Hf2MoCo in #123 / r2SCAN meta-GGA / C_abs/V of a small sphere in water (400–700 nm): 12 μm²/μm³ / C_abs/V of a small sphere in water (700–1350 nm): 5.9 μm²/μm³
Sr2Pd6InSb in #12 / r2SCAN meta-GGA / C_abs/V of a small sphere in water (400–700 nm): 20 μm²/μm³ / C_abs/V of a small sphere in water (700–1350 nm): 6.7 μm²/μm³
TaNb6Rh in #38 / r2SCAN meta-GGA / C_abs/V of a small sphere in water (400–700 nm): 12 μm²/μm³ / C_abs/V of a small sphere in water (700–1350 nm): 3.3 μm²/μm³
Ta3Ir4Al in #123 / r2SCAN meta-GGA / C_abs/V of a small sphere in water (400–700 nm): 9.5 μm²/μm³ / C_abs/V of a small sphere in water (700–1350 nm): 8.4 μm²/μm³
Pr3AlN in #221 / r²SCAN+rVV10 / C_abs/V of a small sphere in water (400–700 nm): 17 μm²/μm³ / C_abs/V of a small sphere in water (700–1350 nm): 4.0 μm²/μm³
CaAu4In5 in C2/m / r2SCAN meta-GGA / C_abs/V of a small sphere in water (400–700 nm): 12 μm²/μm³ / C_abs/V of a small sphere in water (700–1350 nm): 2.8 μm²/μm³
ThCoBN in P4/nmm / r2SCAN meta-GGA / C_abs/V of a small sphere in water (400–700 nm): 16 μm²/μm³ / C_abs/V of a small sphere in water (700–1350 nm): 8.5 μm²/μm³
Sc2AsP in #123 / r2SCAN meta-GGA / C_abs/V of a small sphere in water (400–700 nm): 13 μm²/μm³ / C_abs/V of a small sphere in water (700–1350 nm): 3.8 μm²/μm³
La2IrCuSn4 in #38 / r2SCAN meta-GGA / C_abs/V of a small sphere in water (400–700 nm): 15 μm²/μm³ / C_abs/V of a small sphere in water (700–1350 nm): 5.8 μm²/μm³
CaAuInGa in #36 / r2SCAN meta-GGA / C_abs/V of a small sphere in water (400–700 nm): 13 μm²/μm³ / C_abs/V of a small sphere in water (700–1350 nm): 5.9 μm²/μm³
SrCa3Pd8 in R3m / r2SCAN meta-GGA / C_abs/V of a small sphere in water (400–700 nm): 22 μm²/μm³ / C_abs/V of a small sphere in water (700–1350 nm): 4.5 μm²/μm³
Y2ScIr2 in #127 / r2SCAN meta-GGA / C_abs/V of a small sphere in water (400–700 nm): 13 μm²/μm³ / C_abs/V of a small sphere in water (700–1350 nm): 4.3 μm²/μm³